DFT results

Q: What does HSE06 give for Hf2Ti2MoIr3 (I-4m2) (+1% biaxial strain in the (001) plane) (remark: doubtful: the average over energy may be far from the value at the Fermi level itself, and can even change the other way)?
A: The DOS within ~0.2 eV of EF is 0.314 states/eV per atom.

Q: What does mBEEF give for hexagonal WAs (P63/mmc)?
A: The DOS within ~0.2 eV of EF is 0.641 states/eV per atom.

Q: What does r2SCAN give for Co2GeSi (Pmma)?
A: The DOS within ~0.2 eV of EF is 0.492 states/eV per atom, the spin polarization ratio near the Fermi energy is -71.45 % and the maximum local spin moment is 0.950 Bohr magnetons.

Task: estimate the vdW-DF-C09 result for Pt5CuP (P4/mmm).
Answer: DOS within ~0.2 eV of EF 0.759 states/eV per atom

Q: What does PBEsol give for tetragonal Sc5In4Ga (P4/mmm)?
A: The DOS within ~0.2 eV of EF is 0.950 states/eV per atom.

Q: What does mBEEF give for hexagonal Nb3Ir3Ge2Si (P-62m)?
A: The DOS within ~0.2 eV of EF is 0.826 states/eV per atom.

Task: estimate the r2SCAN result for monoclinic Ti2CoGe2 (C2/m) (at 15 GPa).
Answer: DOS within ~0.2 eV of EF 0.645 states/eV per atom

Task: estimate the AM05 result for tetragonal Ca2Ni2O5 (P4/mmm) (+3.6% biaxial strain in the (110) plane, other dimensions held).
Answer: DOS within ~0.2 eV of EF 0.715 states/eV per atom

Task: estimate the PBEsol result for cubic HfAuAg4 (F-43m) (on the lattice of HfAuCu4).
Answer: DOS within ~0.2 eV of EF 0.555 states/eV per atom

Q: What does rSCAN give for TaRhCu4 (F-43m)?
A: The DOS within ~0.2 eV of EF is 0.283 states/eV per atom.

Q: What does HSE06 give for tetragonal Mg3La4Ge (P4/mmm) (+1.5% biaxial strain in the (110) plane)?
A: The DOS within ~0.2 eV of EF is 0.660 states/eV per atom.

Q: What does rev-vdW-DF2 give for monoclinic Zr2I4BrCl (Pm) (at 6 GPa)?
A: The DOS within ~0.2 eV of EF is 0.355 states/eV per atom.

Task: estimate the PBEsol result for Ti2GaC (R3m) (-1% uniaxial strain along [1-100]).
Answer: DOS within ~0.2 eV of EF 0.326 states/eV per atom, average vF 4.332 10⁵ m/s, elastic strain energy 1.257 meV per atom and stress along the uniaxial loading direction (positive for tension) -2.999 GPa

Q: What does PBEsol give for Y2IrPd3 (R-3m)?
A: The DOS within ~0.2 eV of EF is 0.760 states/eV per atom.

Task: estimate the PBEsol result for tetragonal Ir3Si (I4/mcm) (-1% biaxial strain in the (110) plane) (remark: doubtful: the average over energy may be far from the value at the Fermi level itself, and can even change the other way).
Answer: DOS within ~0.2 eV of EF 0.558 states/eV per atom

Q: What does PBEsol give for tetragonal Ru4CuGa5 (P4/mmm)?
A: The DOS within ~0.2 eV of EF is 0.627 states/eV per atom, the arithmetic mean of the Voigt and Reuss shear moduli is 84.64 GPa, the Young's modulus E in the Hill approximation is 222.7 GPa, the elastic stiffness constant C11 is 288.9 GPa, the elastic stiffness constant C12 is 162.7 GPa and the elastic stiffness constant C13 is 151.5 GPa.